First-principles data

BEEF-vdW on rev-vdW-DF2 geometries predicts that an ordered monolayer of the amine C18H39N (R-NH2 → RNH2*, R = octadecyl) on bare (111)-oriented copper surface (4.55 molecules per nm², 1 per cell) (remark: this kind of calculation missed its lab check; such changes were mostly too negative) has a change in work function on coating of -2.73 eV.